Calculated properties

* Na$_3$Hg$_2$F$_8$ (C2/m): r2SCAN Hg-5d N(E$_F$) per eV per Hg atom 0.87, F-2p N(E$_F$) per eV per F atom 0.44
* C$_{14}$H$_{18}$Cl$_2$HgN$_2$ (P$\bar{4}$b2): r²SCAN+rVV10 modulus of rigidity 4.3 GPa, Young's modulus of elasticity 11.8 GPa, Poisson ratio (ν) 0.36, calculated density 2.13 g cm⁻³, modulus of hydrostatic compression 13.5 GPa, elastic anisotropy (universal index) 1.2
* FrIrTeO$_6$ (Imma): r2SCAN conduction-band density-of-states effective mass 1.3 m₀, CB effective density of states at 300 K 3.6e+19 cm^-3, energy separation to the next conduction band of the same spin 0.04 eV, hole effective mass 2.3 m₀, hole DOS mass m$_{dh}$ 3.8 m₀, effective valence band density of states (300 K) 1.8e+20 cm^-3
* NaSrTlSn (F$\bar{4}$3m): r2SCAN Na–Sn nearest-neighbor distance 3.40 angstrom, Na–Tl nearest-neighbor distance 3.40 angstrom, Sr–Tl nearest-neighbor distance 3.40 angstrom